{"formula": "InNdCs2Cl6", "sg": "#14", "xc": "r²SCAN+rVV10", "Cs 5p orbital occupancy per atom": 6.0, "mean energy of the filled cesium 5p states measured from the valence band edge [eV]": -7.51, "Nd 5d orbital occupancy per atom": 1.6, "In 5s orbital occupancy per atom": 1.9, "mean energy of the filled indium 5s states measured from the valence band edge [eV]": -1.93, "In 5p orbital occupancy per atom": 0.8}
{"formula": "Al5GaBa5", "sg": "#187", "xc": "r²SCAN", "Al 3p orbital occupancy per atom": 2.6, "Al 3p-band center vs. EF (occupied states) [eV]": -2.21}
{"formula": "Rh6Sr2As5", "sg": "#139", "xc": "r²SCAN", "Rh 4d orbital occupancy per atom": 8.3, "Rh 4d-band center vs. EF (occupied states) [eV]": -3.10, "As 4s orbital occupancy per atom": 1.7, "As 4s-band center vs. EF (occupied states) [eV]": -12.12, "As 4p orbital occupancy per atom": 3.7, "As 4p-band center vs. EF (occupied states) [eV]": -4.51}
{"formula": "TlAgZrCl6", "sg": "P-31c", "xc": "r²SCAN+rVV10", "Tl 6s orbital occupancy per atom": 2.0, "mean energy of the filled thallium 6s states measured from the valence band edge [eV]": -3.35, "Tl 6p orbital occupancy per atom": 0.7, "Ag 4d orbital occupancy per atom": 9.9, "mean energy of the filled silver 4d states measured from the valence band edge [eV]": -1.55, "Zr 4d orbital occupancy per atom": 2.4}
{"formula": "PtIr3Mg2Si4", "sg": "#115", "xc": "r²SCAN", "Pt 5d orbital occupancy per atom": 9.0, "Pt 5d-band center vs. EF (occupied states) [eV]": -5.02, "Ir 5d orbital occupancy per atom": 8.2, "Ir 5d-band center vs. EF (occupied states) [eV]": -3.85, "Si 3p orbital occupancy per atom": 2.9, "Si 3p-band center vs. EF (occupied states) [eV]": -4.93}
{"formula": "NpGd6O12", "sg": "#148", "xc": "r²SCAN+U", "Gd 5d orbital occupancy per atom": 1.2, "mean energy of the filled gadolinium 5d states measured from the valence band edge [eV]": -2.29, "Gd 4f orbital occupancy per atom": 7.1, "mean energy of the filled gadolinium 4f states measured from the valence band edge [eV]": -2.07, "Np 6d orbital occupancy per atom": 1.7, "mean energy of the filled neptunium 6d states measured from the valence band edge [eV]": -3.51}
{"formula": "AlGaAu5", "sg": "#74", "xc": "r²SCAN", "Au 5d orbital occupancy per atom": 9.7, "Au 5d-band center vs. EF (occupied states) [eV]": -4.85, "Ga 4s orbital occupancy per atom": 1.4, "Ga 4s-band center vs. EF (occupied states) [eV]": -6.32, "Ga 4p orbital occupancy per atom": 2.2, "Ga 4p-band center vs. EF (occupied states) [eV]": -4.03}
{"formula": "Pb2AlTi5", "sg": "#140", "xc": "r²SCAN", "Pb 6p orbital occupancy per atom": 3.2, "Pb 6p-band center vs. EF (occupied states) [eV]": -2.86}
{"formula": "Ce2W2N5H", "sg": "Amm2", "xc": "r²SCAN", "Ce 5d orbital occupancy per atom": 1.4, "Ce 5d-band center vs. EF (occupied states) [eV]": -4.53, "Ce 4f orbital occupancy per atom": 1.2, "Ce 4f-band center vs. EF (occupied states) [eV]": -0.66, "W 5d orbital occupancy per atom": 3.8, "W 5d-band center vs. EF (occupied states) [eV]": -4.81}
{"formula": "Ta2Ga2Al", "sg": "C2/c", "xc": "r²SCAN", "Al 3p orbital occupancy per atom": 2.1, "Al 3p-band center vs. EF (occupied states) [eV]": -4.74}
{"formula": "Ga2AgCuCa", "sg": "#119", "xc": "r²SCAN", "Ga 4p orbital occupancy per atom": 2.8, "Ga 4p-band center vs. EF (occupied states) [eV]": -2.55}
{"formula": "LuSnSbO6", "sg": "P312", "xc": "r²SCAN", "Sn 5p orbital occupancy per atom": 0.9, "mean energy of the filled tin 5p states measured from the valence band edge [eV]": -3.49, "Sb 5s orbital occupancy per atom": 0.7, "mean energy of the filled antimony 5s states measured from the valence band edge [eV]": -7.50, "Sb 5p orbital occupancy per atom": 1.1, "mean energy of the filled antimony 5p states measured from the valence band edge [eV]": -4.17}
{"formula": "Ir2NiMg", "sg": "#8", "xc": "r²SCAN", "Ni 3d orbital occupancy per atom": 8.9, "Ni 3d-band center vs. EF (occupied states) [eV]": -1.68, "Ir 5d orbital occupancy per atom": 8.1, "Ir 5d-band center vs. EF (occupied states) [eV]": -3.41}
{"formula": "potassium triselenide (K2Se3)", "sg": "#36", "xc": "r²SCAN+rVV10", "K 3p orbital occupancy per atom": 6.0, "mean energy of the filled potassium 3p states measured from the valence band edge [eV]": -13.57, "Se 4p orbital occupancy per atom": 4.6, "mean energy of the filled selenium 4p states measured from the valence band edge [eV]": -2.27}
{"formula": "ZnAu4Pd4", "sg": "#139", "xc": "r²SCAN", "Pd 4d orbital occupancy per atom": 9.4, "Pd 4d-band center vs. EF (occupied states) [eV]": -2.18, "Au 5d orbital occupancy per atom": 9.7, "Au 5d-band center vs. EF (occupied states) [eV]": -4.27, "Zn 3d orbital occupancy per atom": 10, "Zn 3d-band center vs. EF (occupied states) [eV]": -7.35}
{"formula": "Al14Mg3O24", "sg": "#8", "xc": "r²SCAN", "Al 3p orbital occupancy per atom": 0.7, "mean energy of the filled aluminum 3p states measured from the valence band edge [eV]": -4.11, "O 2p orbital occupancy per atom": 5.2, "mean energy of the filled oxygen 2p states measured from the valence band edge [eV]": -2.99}